Computed values

* gas-phase dissociative electron attachment e⁻ + RuCp(allyl)(CO) → RuCp(CO)⁻ + allyl: r2SCAN-D4//ωB97X-D3(BJ) (remark: not checked against measurements) thermochemical threshold energy at 0 K 2.11 eV
* gas-phase dissociative ionization e⁻ + BH(NEt2) → B(NEt2)⁺ + H + 2 e⁻: r2SCAN-D4//ωB97X-D3(BJ) (remark: not checked against measurements) thermochemical threshold energy at 0 K 10.78 eV
* gas-phase reaction e + Pd(CO)3 → CO⁺ + Pd(CO)2 + 2e: PBE0-D3(BJ)//ωB97X-D3(BJ) (remark: not checked against measurements) thermochemical threshold energy at 0 K 14.77 eV
* gas-phase dissociative electron attachment e⁻ + NEtMe2 → CH2NMe2 + CH3⁻, parent molecule: ethyldimethylamine: B2GP-PLYP-D3(BJ)//ωB97X-D3(BJ) (remark: not checked against measurements) thermochemical threshold energy at 0 K 3.34 eV
* gas-phase ion-pair formation e⁻ + InMe2(iBu) → InMe2⁻ + iBu⁺ (rearranged) + e⁻: PBE0-D3(BJ)//ωB97X-D3(BJ) (remark: not checked against measurements) thermochemical threshold energy at 0 K 7.74 eV
* gas-phase electron-impact dissociative ionization CH2CHO + e⁻ → O⁺ + C2H3 + 2e⁻, parent molecule: vinoxy radical: B2GP-PLYP-D3(BJ)//ωB97X-D3(BJ) (remark: not checked against measurements) thermochemical threshold energy at 0 K 19.02 eV
* the gas-phase dissociative ionization e⁻ + Al(MeCp)Me2 → AlMe2⁺ + MeCp + 2 e⁻: PBE0-D3(BJ)//ωB97X-D3(BJ) (remark: not checked against measurements) thermochemical threshold energy at 0 K 9.45 eV
* gas-phase ion-pair formation e⁻ + Sb(SiMe3)3 → Sb(SiMe3)2⁻ + SiMe3⁺ + e⁻: PBE0-D3(BJ)//ωB97X-D3(BJ) (remark: not checked against measurements) thermochemical threshold energy at 0 K 7.30 eV
* gas-phase dissociative ionization e⁻ + AsH2Ph → AsHPh⁺ + H + 2 e⁻: CCSD(T)//ωB97X-D3(BJ) (remark: not checked against measurements) thermochemical threshold energy at 0 K 10.58 eV
* the gas-phase dissociative ionization e⁻ + CF3CO → CF3C⁺ (rearranged) + O + 2 e⁻, parent molecule: trifluoroacetyl radical: CCSD(T)//ωB97X-D3(BJ) (remark: not checked against measurements) thermochemical threshold energy at 0 K 16.51 eV
* the gas-phase ion-pair formation e⁻ + SnMe(OMe)2 → SnMe(OMe)⁻ + OCH3⁺ (rearranged) + e⁻: PBE0-D3(BJ)//ωB97X-D3(BJ) (remark: not checked against measurements) thermochemical threshold energy at 0 K 8.38 eV
* the gas-phase dissociative ionization e⁻ + MnI(CO)4 → Mn(CO)4 + I⁺ + 2 e⁻: ωB97M-V//ωB97X-D3(BJ) (remark: not checked against measurements; includes a large, rough spin-orbit shift; a ground state's spin is unsure) thermochemical threshold energy at 0 K 13.19 eV
* gas-phase electron–CHFBrI collision process yielding the CHFI⁺ fragment ion, a neutral Br atom and 2 free electrons: B2GP-PLYP-D3(BJ)//ωB97X-D3(BJ) (remark: this method's mean absolute error is over its lab check's limit) thermochemical threshold energy at 0 K 10.75 eV
* the gas-phase dissociative ionization e⁻ + BF2I → BFI⁺ + F + 2 e⁻: CCSD(T)//ωB97X-D3(BJ) (remark: not checked against measurements) thermochemical threshold energy at 0 K 14.49 eV
* formation of the CO⁺/Pd(CO)⁻ ion pair in electron collisions with free Pd(CO)2 molecules: PBE0-D3(BJ)//ωB97X-D3(BJ) (remark: not checked against measurements) thermochemical threshold energy at 0 K 14.95 eV
* electron-impact ion-pair formation from gas-phase IF4 giving IF3⁺ and F⁻: PBE0-D3(BJ)//ωB97X-D3(BJ) (remark: not checked against measurements) thermochemical threshold energy at 0 K 9.72 eV
* gas-phase ion-pair formation e⁻ + SiMe3(SMe) → SiMe2(SMe)⁺ + CH3⁻ + e⁻: CCSD(T)//ωB97X-D3(BJ) (remark: not checked against measurements) thermochemical threshold energy at 0 K 9.86 eV
* electron-impact dissociative attachment of NH2OH gas forming H2NO and H⁻, parent molecule: hydroxylamine: r2SCAN-D4//ωB97X-D3(BJ) (remark: not checked against measurements) thermochemical threshold energy at 0 K 2.26 eV
* dissociative electron capture by gaseous CF2BrI to give CF2Br⁻ and atomic iodine: CCSD(T)//ωB97X-D3(BJ) (remark: not checked against measurements) thermochemical threshold energy at 0 K -0.26 eV
* gas-phase dissociative ionization e⁻ + ZrCp2Cl → ZrCpCl⁺ + Cp + 2 e⁻: B2GP-PLYP-D3(BJ)//ωB97X-D3(BJ) (remark: not checked against measurements) thermochemical threshold energy at 0 K 11.01 eV
* the gas-phase dissociative electron attachment e⁻ + RhH(CO)2 → Rh(CO)2⁻ + H: CCSD(T)//ωB97X-D3(BJ) (remark: not checked against measurements) thermochemical threshold energy at 0 K 0.76 eV
* gas-phase dissociative ionization e⁻ + SnCl2(NMe2)2 → SnCl(NMe2)2⁺ + Cl + 2 e⁻: PBE0-D3(BJ)//ωB97X-D3(BJ) (remark: not checked against measurements; a ground state's spin is unsure) thermochemical threshold energy at 0 K 10.58 eV
* gas-phase dissociative ionization e⁻ + Ru(allyl)Br → Ru(allyl)⁺ + Br + 2 e⁻: ωB97M-V//ωB97X-D3(BJ) (remark: not checked against measurements) thermochemical threshold energy at 0 K 9.98 eV
* gas-phase dissociative ionization e⁻ + Fe(C4H6) → Fe⁺ + 1,3-C4H6 + 2 e⁻, ligand: butadiene: r2SCAN-D4//ωB97X-D3(BJ) (remark: not checked against measurements; a ground state's spin is unsure) thermochemical threshold energy at 0 K 9.33 eV
* gas-phase dissociative electron attachment e⁻ + WF5(NEt2) → WF4(NEt2)⁻ + F: PBE0-D3(BJ)//ωB97X-D3(BJ) (remark: not checked against measurements) thermochemical threshold energy at 0 K 3.09 eV
* gas-phase ion-pair formation e⁻ + mmp → CH3OCH2C(CH3)2⁺ + O⁻ + e⁻, parent molecule: 1-methoxy-2-methyl-2-propoxyl radical: CCSD(T)//ωB97X-D3(BJ) (remark: not checked against measurements) thermochemical threshold energy at 0 K 9.27 eV
* gas-phase dissociative attachment (e + GeH2(OH2) → H2O + GeH2⁻): r2SCAN-D4//ωB97X-D3(BJ) (remark: not checked against measurements) thermochemical threshold energy at 0 K -0.72 eV
* gas-phase ion-pair formation e⁻ + MoCl3(OMe) → MoCl2(OMe)⁺ + Cl⁻ + e⁻: PBE0-D3(BJ)//ωB97X-D3(BJ) (remark: not checked against measurements) thermochemical threshold energy at 0 K 7.85 eV
* gas-phase dissociative ionization e⁻ + CF3COMe → CH3C(O)CF2⁺ + F + 2 e⁻, parent molecule: 1,1,1-trifluoroacetone: r2SCAN-D4//ωB97X-D3(BJ) thermochemical threshold energy at 0 K 13.58 eV
* the gas-phase dissociative electron attachment e⁻ + BCl(NH3) → BCl⁻ + NH3: B2GP-PLYP-D3(BJ)//ωB97X-D3(BJ) (remark: not checked against measurements) thermochemical threshold energy at 0 K 0.29 eV
* the gas-phase ion-pair formation e⁻ + Se(iPr)Cl → Se(iPr)⁺ + Cl⁻ + e⁻: PBE0-D3(BJ)//ωB97X-D3(BJ) (remark: not checked against measurements) thermochemical threshold energy at 0 K 7.69 eV
* gas-phase dissociative ionization e⁻ + BH(NHMe)2 → BH(NHMe)⁺ + NHMe + 2 e⁻: B2GP-PLYP-D3(BJ)//ωB97X-D3(BJ) (remark: not checked against measurements) thermochemical threshold energy at 0 K 11.77 eV